compound	system	theory	remark	result
polar o-ZrO<sub>2</sub> with 6.25% of the cations replaced by Mg and 3.12% of the O sites left vacant as compensation	clamped to the polar phase's (111) plane at 0% biaxial strain, in its own lowest orientation, one quasi-random Zr30Mg2O62 cell	r2SCAN+rVV10	not checked against measurements	shortest pseudocubic lattice parameter 5.053 Å; intermediate axis length of the pseudocubic unit cell 5.095 Å; maximum pseudocubic lattice parameter 5.234 Å
the gas-phase reaction TiEt(OMe)3 → Ti(OMe)3 + Et	-	a collision-limit estimate on PBE0-D3(BJ)	not checked against measurements	log10 k<sub>∞</sub> (s⁻¹), upper bound, 200 °C -3.3; log10 k<sub>∞</sub> (s⁻¹), upper bound, 300 °C 0.8; log10 k<sub>∞</sub> (s⁻¹), upper bound, 400 °C 3.7
amorphous In-Ga-Zn-O (In:Ga:Zn = 5:1:3)	In atom (bonded to 5 O; 2.87 Å from the defect) at an O vacancy holding two H (charge 0; as two H on metals; the missing O was bonded to 2 In, 1 Ga and 1 Zn; nearest metals Zn at 2.1 Å, Ga at 2.1 Å, In at 2.2 Å, In at 2.3 Å and In at 3.4 Å)	LAK on r2SCAN geometries	such values missed their lab check, which had only other elements; a learned potential made the glass; the sign means little, as η is near 1	nuclear quadrupole interaction constant C_Q(¹¹⁵In) -220 MHz
a-HfO<sub>2</sub> with 6.7 surface OH sites per nm²	band of the rock of CH3 bonded to Si (mixed with the antisymmetric Si-C stretch of CH3 bonded to Si; bend of OH bonded to two Hf; the 2nd highest in wavenumber of 3 such; 2 modes per cell) at the reacting site after the step O-H* + SiMe3(NMe2) → O-SiMe3* + HNMe2, 1.2 nm² cell	PBEsol	such values missed their lab check in r2SCAN+rVV10; one small patch, and a learned potential made the glass; the product may have lower forms	intensity-weighted harmonic frequency ΣI_iω_i/ΣI_i 712 cm-1
non-crystalline SrTiO<sub>3</sub>	reaction Ti-O + H2 → Ti-H + H-O of one molecule with one Ti-O bond, at one 1.99 Å bond picked as typical, with the attacked Ti bonded to 5 O, and the leaving O to 2 Ti and 2 Sr at angles of 86°, 97° and 101° to the bond, before the molecule comes	r2SCAN+rVV10	a learned potential made the glass	QTAIM charge of the attacked Ti center 2.22 e; AIM charge on the departing oxygen atom -1.30 e
Cu(100) with adsorbed SF<sub>6</sub> and no other surface species or termination layer	coverage 0.99 per nm², intact	r2SCAN+rVV10	at best metastable, as a reacted form is lower in r2SCAN+rVV10	net Bader charge of the adsorbate -0.06 e; work function change upon adsorption -0.15 eV
Si(110) surface with each topmost Si atom bonded to one F atom	etch step (*Si)(*SiF)2SiF + H2O(g) → (*Si)(*SiF)2Si(OH) + HF(g) (H2O replacing F), 1.25 nm² cell	transition-state theory on rev-vdW-DF2//r2SCAN+rVV10	r2SCAN+rVV10 missed its lab check on barriers	log10 of the reaction rate per free site in s⁻¹ from the gas phase at 1 Torr and 25 °C -10.1; log10 of the reaction rate per free site in s⁻¹ from the gas phase at 1 Torr and 250 °C -5.1; log10 of the reaction rate per free site in s⁻¹ from the gas phase at 1 Torr and 600 °C -2.3; log₁₀ of the surface reaction rate constant k (s⁻¹) from the adsorbed state at 25 °C -5.5; log₁₀ of the surface reaction rate constant k (s⁻¹) from the adsorbed state at 250 °C 1.6; log₁₀ of the surface reaction rate constant k (s⁻¹) from the adsorbed state at 600 °C 5.3
2H-aluminum nitride	H<sub>i</sub>–Ca<sub>Al</sub> pair, net spin 1 μB at charge -1 and 0 μB at charge -2	HISS + one-dimensional multiphonon theory with HSE06 coupling	one charge is never the lowest (negative U); the pair isn't bound at some charges; from an extrapolated curve; other routes probably dominate; depends on where the coupling is taken; such values missed their lab check badly, and real capture can be far faster	σ<sub>p</sub>(T = 300 K) for direct multiphonon capture of a hole at a defect of charge -2 5.2e-21 cm²
hydroxyl-covered anatase TiO<sub>2</sub>(001) with a terminal OH density of 4.7 × 10¹⁴ cm⁻²	N atom (in C8H26N4Zr; bonded to 2 C and Zr; one of 2 alike) of reacted Zr(NMe2)4 (turned into C8H26N4Zr (with H2 from the slab, on O)), coverage 0.78 per nm²	PBEsol ΔSCF on r2SCAN+rVV10 geometries	not checked against measurements; the real surface's full reconstruction is left out; other products may be lower	nitrogen 1s binding energy minus that of nitrogen bonded to 2 carbon atoms and one zirconium atom in gaseous Zr(NMe2)4 0.27 eV
A-lanthanum oxide	H<sub>i</sub>–Zr<sub>La</sub> pair, charge +2, C1 symmetry, local vibrational mode: the 2nd highest of 3 found about its light atoms, a bend or wag of H across its bond to O	r2SCAN	the structure may be metastable in r2SCAN; further local modes may be missing	fraction of the mode's kinetic energy localized on the defect's H atom 0.98; vibration angle of the defect's H atom with respect to the c-axis 81 °
adsorbate-free Mo(110)	band of the skeletal bend at N bonded to two C and two Mo (mixed with the rock of CH3 bonded to N; the higher in wavenumber of 2 such; one mode per cell) at the reacting site after the step SiMe3(NMe2) → SiMe3* + NMe2*, 1.1 nm² cell	r2SCAN+rVV10	the product may have lower forms	fraction of the band's vibrational character from the assigned motion 50 %
reaction 2 MoBr4(g) + 8/3 (CH3)2NNH2(g) → Mo2N(s) + 8/3 CH3NCH2(g) + 5/6 N2(g) + 8 HBr(g)	-	r2SCAN+rVV10//rev-vdW-DF2	this method missed its lab check, putting depositions too far uphill	reaction energy without zero-point or thermal corrections 3.29 eV; ΔG<sub>rxn</sub> (200 °C, each gas at 1 bar) -2.27 eV; ΔG<sub>rxn</sub> (300 °C, each gas at 1 bar) -3.18 eV; ΔG<sub>rxn</sub> (400 °C, each gas at 1 bar) -4.10 eV